First-principles data

atomic O adsorbed on amorphous SiO2 with 4.1 Si-CH3 per nm² (coverage 0.69 per nm²) was studied in ωB97M-V//r2SCAN+rVV10 (remark: not checked against measurements; one small patch, and a learned potential made the glass; at best metastable, as a reacted form is lower in r2SCAN+rVV10; a bond of the surface opens), where its adsorption energy E_ads (negative = exothermic) equals -1.60 eV and its energy of adsorption from half an isolated O2 molecule equals 1.08 eV. Within HSE06, free-standing monolayer BiOCl is found to have a theoretical bandgap of 3.77 eV. The initial uptake of (cyclopentadienyl)tris(dimethylamido)hafnium after the inhibitor acetylacetone (enol) (100 Pa; a layer with a one-molecule gap in each cell wherever it stays) on pristine Ru(0001) compared to a-HfO2 with a surface OH density of 6.7 per nm² (precursor at 10 Pa) was studied in transition-state theory on rev-vdW-DF2//r2SCAN+rVV10 (no better than guessing on published processes) (remark: this method missed its lab check on sticking probabilities; first steps on ideal surfaces, not a film's selectivity; one patch of a glass that a learned potential made; this approach missed its lab check on selectivity; uptake on HfO2 is rough), where its base-10 logarithm of the uptake rate on Ru(0001) relative to HfO2 at 150 °C equals 17.4 and its base-10 logarithm of the uptake rate on Ru(0001) relative to HfO2 at 250 °C equals 13.6. Within RPBE//r2SCAN+rVV10, the removal of one surface atom as TaCl(g) on Cl-adsorbed cubic TaN(100) (θ = 1.3 Cl/nm², initially adsorbate-free surface) (0.77 nm² cell) (remark: not checked against measurements; an upper bound; the starting surface has a lower form) is found to have a minimum removal energy over the sites sampled, any ligands coming from the surface of 7.34 eV. Within PBEsol, wurtzite AlN co-doped with Sr (4.17% of cation sites) and Ge (4.17% of cation sites) (stress-free, one quasi-random Al44Sr2Ge2N48 cell, single domain) (remark: the same calculation in r2SCAN+rVV10 missed its lab check) is found to have a piezoelectric coefficient d33 of 6.3 pm/V, a piezoelectric coefficient d31 of -2.6 pm/V, a piezoelectric coefficient d15 of -3.9 pm/V and a film piezoelectric modulus d33,f under substrate clamping, along c of 4.68 pm/V. Within HSE06 on r2SCAN geometries, an O atom (bonded to 4 In; 3.43 Å from the defect) at an O vacancy holding one H (charge -1; as H on metal; the missing O was bonded to 3 In; nearest metals In at 1.8 Å, In at 1.9 Å, In at 2.2 Å, In at 3.5 Å and In at 3.5 Å) in a-In2O3 (remark: such values missed their lab check; a learned potential made the glass; it may ionize in a larger cell; metals trap two of the electrons, and in HSE06 such forms are almost never as stable as charge +1) is found to have a ¹⁷O QCC (C_Q) of 2.07 MHz. Within PBEsol on r2SCAN+rVV10 geometries, a freestanding HfO2 membrane with (001) faces and 6 cation layers, derived from the polar oIII polymorph (Pca2_1) (polar axis c, with 1 × (OH⁻ added on the positive face and H⁺ added on the negative face) per 26 Å² cell) (remark: not checked against measurements) is found to have an E_surf (mean of both faces, relative to the crystal and free H2O at 0 K) of 1.3 J/m^2, a ΔE vs. bulk m-phase (P21/c) and free H2O at 0 K of 404.6 meV per cation and a parent-crystal ΔE vs. bulk monoclinic (P21/c) of 60.0 meV per cation. Within rev-vdW-DF2//r2SCAN+rVV10, the reaction Ru(tmm)(CO)3 → Ru(tmm)(CO)2* + CO* (Ru(tmm)(CO)3 = tricarbonyl(trimethylenemethane)ruthenium) at a full inhibitor layer of bis(dimethylamino)dimethylsilane (bound by SiMe2(NMe2)2 → SiC6H17N2* + ½ H2; 2.0 per nm²) on clean (110) surface of molybdenum (1.54 nm² cell) (remark: not checked against measurements; from a constrained structure, not a true saddle; the inhibitors move aside, over an unknown barrier; the top may be a constrained point on the way into the layer) is found to have a transition-state level, with the zero of energy at the separated reactants of -0.03 eV and a change in transition-state energy due to the inhibitor (inhibited − uninhibited, most favorable site on each) of 4.73 eV. The reaction MoO2Cl2 → MoO2Cl* + Cl* at a full inhibitor layer of acetylacetone (enol) (bound by Hacac → C5H7O2* + ½ H2; 3.4 per nm²) on bare TiN(100) slab (1.78 nm² cell) was studied in optB88-vdW//r2SCAN+rVV10 (remark: not checked against measurements), where its transition-state level, with the zero of energy at the separated reactants equals 0.34 eV, its change in transition-state energy due to the inhibitor (inhibited − uninhibited, most favorable site on each) equals 3.82 eV and its reaction energy to the adsorbed products, relative to the separated reactants equals -0.87 eV. An H atom (neighbours Zn at 1.66 Å (which has 3 O), Ga at 1.72 Å (4 O); nearest O at 2.44 and 2.50 Å) at an O vacancy holding one H (charge -1; as H on metal; the missing O was bonded to 1 In, 1 Ga and 1 Zn; nearest metals Zn at 1.5 Å, Ga at 2.0 Å, In at 2.8 Å, In at 3.2 Å and Ga at 3.3 Å) in InGaZnO4 quenched into the amorphous state at 270 K ps⁻¹ was studied in LAK on r2SCAN geometries (remark: such values missed their lab check, which had only other elements; a learned potential made the glass; it may ionize in a larger cell; metals trap two of the electrons, and in HSE06 such forms are almost never as stable as charge +1), where its ²H C_Q equals 0.088 MHz and its quadrupolar asymmetry parameter ηQ equals 0.12. Within rev-vdW-DF2, W(CO)(a) → W(a) + CO(a) on the (110) face of tungsten is found to have a length of the breaking W-C bond in the transition state of 2.79 Å, a TS imaginary mode frequency with a frozen slab (absolute value) of 54 1/cm, a total net Bader charge of the adsorbed species in the TS geometry of -0.58 e and a zero-point energy correction to the forward activation energy of 0.00 eV. a coherent, periodic (110) multilayer of perovskite-phase SrTiO3 and LaAlO3 (1 and 1 cation planes in turn, stress-free, space group Pmma, pseudocubic axes a ≤ b, single domain at 0 K and fixed strain) was studied in LDA (remark: the same calculation in r2SCAN+rVV10 missed its lab check; its symmetry isn't settled; omits the quantum motion that keeps real SrTiO3 non-polar), where its directionally averaged static relative permittivity εr equals 39.0, its ε⊥(ω = 0) normal to the layers equals 48.1, its static dielectric tensor component εaa equals 36.0, its static relative permittivity along the b axis equals 36.0 and its static dielectric constant along c equals 45.1. the F–Se pair (neutral atoms, isolated) (lowest electronic state found, classical scattering by the repulsive part of the potential, by centre-of-mass energy) was studied in scalar-relativistic PBE0 (remark: not checked against measurements), where its diffusion cross section at 100 eV equals 2.58 Å², its diffusion cross section at 300 eV equals 1.58 Å², its diffusion cross section at 1000 eV equals 0.753 Å² and its diffusion cross section at 3000 eV equals 0.339 Å². a Si dangling bond (backed by two Si and one O) near the interface of SiO2 on Si(001) (1.2 Å into the Si from interface 1, total charge 0, reaction: Si• + NH3 → Si-NH2 + H) was studied in LC-ωPBE (remark: one path at one site in one model; the released atom ends up bonded, not free; an end point may not be fully relaxed; the path dips below its end; not checked against measurements), where its energy of the final state relative to the initial state equals -0.16 eV. Within B3LYP-D4/C-PCM, aq. HO2⁻ oxidation of SiH3-GeH3 (Si-Ge bond, cluster model for SiGe) (3 further explicit waters, etchant at 1 mol/L, multistep oxidation) (remark: this method missed its lab check; ωB97M-V's barriers for Ge and SiGe are far above those from measured etch rates) is found to have a G(top) − G(bottom) at 25 °C for the two points that set the ωB97M-V barrier of 56.6 kJ/mol. Within PBE0-D3(BJ), the gas-phase reaction Ru(allyl)2(CO)2 + H2 → Ru(allyl)H(CO)2 + propene is found to have an absolute wavenumber of the transition state's imaginary normal mode of 941 1/cm, a transition-state H-H bond length (bond being broken) of 1.063 Å, a Ru-C distance of the breaking bond at the TS of 2.286 Å, an internuclear distance of the partially formed C-H bond in the activated complex of 1.579 Å and an internuclear distance of the partially formed Ru-H bond in the activated complex of 1.675 Å. 3C-SiC (space group F-43m) with 1.56% of the C atoms replaced by Bi (7.6×10²⁰ cm⁻³) (periodic array of neutral dopants, at the undoped r2SCAN lattice, no spin-orbit coupling) was studied in r2SCAN (remark: not checked against measurements; the valence band edge is ill-defined), where its theoretical mean energy of the Bi p level in the gap (above the valence band edge) equals 0.27 eV, its theoretical bottom of the Bi p level in the gap (above the valence band edge) equals -0.24 eV, its theoretical top of the Bi p level in the gap (above the valence band edge) equals 0.55 eV, its electron occupancy of the Bi p-derived defect level in the gap equals 100 % and its share on Bi of the Bi p level in the gap equals 27 %. An O atom (bonded to 2 In and 1 Ga; 3.00 Å from the defect) at interstitial H (charge +1; as a hydroxyl; nearest metals In at 2.7 Å, Ga at 2.7 Å, In at 2.8 Å, In at 2.8 Å and Ga at 3.2 Å) in non-crystalline In–Ga–Zn oxide with [In]:[Ga]:[Zn] = 4:2:3 was studied in r2SCAN (remark: such values missed their lab check; a learned potential made the glass), where its ¹⁷O QCC (C_Q) equals 4.62 MHz and its quadrupolar asymmetry parameter ηQ equals 0.37. Ge–Si bond cleavage in Ge(SiH3)(OH)2-SiH3 (a cluster model of SiGe) by HF together with H3O⁺ in aqueous solution (3 further explicit waters, etchant at 1 mol/L, its parts already together, an alternative to the lowest path found, associative path) was studied in ωB97M-V/SMD//B3LYP-D4 (remark: this method missed its lab check; ωB97M-V's barriers for Ge and SiGe are far above those from measured etch rates), where its overall free-energy barrier ΔG‡ (25 °C, largest climb from the reactants or any earlier minimum) equals 167.5 kJ/mol. The W interstitial (W_i) in Si (net spin 1 μB at charge +1 and 0 μB at charge 0) was studied in HISS, where its configuration-coordinate difference ΔQ between the q = +1 and q = 0 equilibrium geometries equals 1.12 amu^½ Å and its largest atomic displacement between the +1 and 0 charge states equals 0.08 Å. the O–Re pair (neutral atoms, isolated) (lowest electronic state found, head-on collision, by centre-of-mass energy) was studied in scalar-relativistic MP2 (remark: not checked against measurements), where its distance of closest approach r0 at E = 300 eV equals 0.676 Å, its distance of closest approach r0 at E = 1000 eV equals 0.4795 Å and its distance of closest approach r0 at E = 3000 eV equals 0.3263 Å. Within ωB97M-V//ωB97X-D3(BJ), the gas-phase dissociative electron attachment e⁻ + Si(CH2Ph)F3 → SiF3⁻ + CH2Ph (remark: not checked against measurements) is found to have a thermochemical threshold at 0 K of 1.29 eV. MoI* dissociation to Mo* and I* on the Si-terminated Mo3Si(110) surface was studied in r2SCAN+rVV10//rev-vdW-DF2 (remark: this method puts whole depositions too far uphill), where its ΔE of reaction with adsorbates at infinite separation equals 0.82 eV. the (1 0 11)[010] symmetric tilt grain boundary in C11b MoSi2 was studied in PBEsol + Landauer transport (remark: the same calculation in r2SCAN missed its lab check on pure metals' clean boundaries; sensitive to the cell, as the crystal has few channels), where its Sharvin-corrected specific resistance equals 12.0 fΩ m², its R̄ equals 64.0 % and its G/A (Landauer) equals 0.05321 ×10¹⁵ S/m².